Simulation summary

Formula  Space group  Functional  Density of states within about 0.2 eV of the Fermi energy [states/eV per atom]
MoSn2S5Se  P3m1  r2SCAN+rVV10  0.147